Simulation summary

When AuKSn (Pnma, no. 62) is calculated with r²SCAN, the magnetization M is 0.00 μ_B/atom.